Calculated properties

intermetallic VZnHgGa (space group Amm2) / HISS / density of electronic states g(E) within roughly 0.4 eV on either side of the Fermi level 0.237 states/eV per atom